Simulation summary

Na2NiZnO4 in P2/m by SOGGA -> wavenumber of the lowest-lying optical phonon at the Brillouin zone centre (negative if imaginary) 138.8 cm^-1
tetragonal Au1 Pt2 Zn1 in I4̄m2, -3% biaxial strain in the (001) plane by MACE-MPA-0 (machine-learned potential) (remark: without LO-TO splitting) -> maximum zone-center phonon frequency (no LO-TO splitting) 158 cm^-1
Zr5GeTa2C2 in I4/mmm by PBEsol -> polycrystalline transverse sound velocity 2.574 km s⁻¹, Debye temperature (elastic) 331.1 K
tetragonal Fe1 Ni3 in I4/mmm by MACE-MPA-0 (machine-learned potential) -> highest Γ-point phonon frequency of the simulation cell 255.2 cm^-1
hexagonal In1 Pd5 in P6̄m2, on the lattice of Ag5In by r2SCAN -> basal-plane resistivity due to electron-phonon scattering at room temperature 48.77 μΩ-cm, c-axis resistivity due to electron-phonon scattering at room temperature 76.01 μΩ-cm, electron-phonon coupling constant λ 0.926, mean free path of electrons at room temperature 3.190 nm
hexagonal Ge2 Pd6 S1 in P6̄2m by PBEsol -> wavenumber of the lowest-lying optical phonon at the Brillouin zone centre (negative if imaginary) 67.24 cm^-1, basal-plane resistivity due to electron-phonon scattering at room temperature 30.59 μΩ-cm, c-axis resistivity due to electron-phonon scattering at room temperature 27.20 μΩ-cm, electron-phonon coupling constant λ 0.406, mean free path of electrons at room temperature 6.946 nm
rhombohedral Al1 Ga3 N4 in R3m by HSE06 -> wavenumber of the lowest-lying optical phonon at the Brillouin zone centre (negative if imaginary) 108.6 cm^-1
hexagonal Nb1 S2 Te2 W1 in P6̄m2, on the lattice of TiWS2Te2 by r2SCAN+rVV10 (remark: without LO-TO splitting) -> maximum zone-center phonon frequency (no LO-TO splitting) 374 cm^-1
orthorhombic Cu2 Si1 in Immm by HSE06 -> N(E) within ~0.2 eV of E_F 0.207 states/eV per atom, ⟨v_F⟩ 10.92 10⁵ m/s, total energy with respect to the P6̄2m structure 17.93 meV per atom
tetragonal Nb1 Pd3 V2 in P4/mmm by r2SCAN -> basal-plane resistivity due to electron-phonon scattering at room temperature 22.85 μΩ-cm, c-axis resistivity due to electron-phonon scattering at room temperature 20.87 μΩ-cm, electron-phonon coupling constant λ 0.598, mean free path of electrons at room temperature 4.155 nm
triclinic Be1 Cd1 S2 Se3 Te1 Zn4 in P1 by LDA (remark: doubtful: it includes the strain energy of another functional's geometry) -> excess enthalpy over a mechanical mixture of C2 Be₂Zn₄S₂TeSe₃ and C2 Cd₂Zn₄S₂TeSe₃ -5.967 meV per atom
cubic Ag1 Hf2 Mo1 in Fm3̄m by PET-OMAD-S (machine-learned potential) -> polycrystalline longitudinal sound velocity 4.077 km s⁻¹, polycrystalline transverse sound velocity 1.933 km s⁻¹, Debye temperature (elastic) 246.6 K
In4BiSb2Se in I-42m by r2SCAN -> E_f -0.2 eV atom⁻¹
hexagonal Ag4 Cu1 In3 in P6̄m2, on the lattice of AuAg4In3 by HSEsol -> calculated energy band gap 0.0 eV
tetragonal B4 Bi1 P2 Sb1 in P4̄m2 by PBEsol+D3 (remark: doubtful: the gap is so narrow that the bands may be crossed or inverted) -> calculated energy band gap 0.1 eV
trigonal C2 N4 Nb3 V3 in P3m1 by PBEsol -> mean atomic volume 10 A^3/atom
orthorhombic Al3 As1 In1 P3 in Amm2 by PBEsol -> calculated energy band gap 0.8 eV
monoclinic Ag2 Ga2 S1 Se1 Te2 in C2, +0.5% biaxial strain in the (001) plane by PBEsol -> mean atomic volume 26 A^3/atom
rhombohedral B2 S6 Sn1 Ti1 in R3̄, +1% biaxial strain in the (0001) plane, other dimensions held by HSE06 (remark: without LO-TO splitting) -> maximum zone-center phonon frequency (no LO-TO splitting) 818 cm^-1
Ca2ZrTiO6 in C2/m by r2SCAN -> E_f -3.5 eV atom⁻¹
TaVGe2Si2 in C2/m by r2SCAN+SOC -> mean atomic volume 14 A^3/atom
cubic Co2 Cu1 Nb1 in Fm3̄m by HSE06 -> Poisson's ratio (Voigt–Reuss–Hill average) 0.331
tetragonal Pd5 Rh1 in P4/mmm, -2% biaxial strain in the (100) plane by HSE06 (remark: without LO-TO splitting) -> maximum zone-center phonon frequency (no LO-TO splitting) 242 cm^-1
trigonal Al6 Lu2 Pd1 in P3̄m1 by optB88-vdW (remark: doubtful: it includes the strain energy of another functional's geometry) -> E_f -0.5 eV atom⁻¹